DFT results

[rVV10] tellurium trioxide in No. 12, two-dimensional crystal, 1 layer: hole mass (harmonic mean over directions) = 5.621 m_e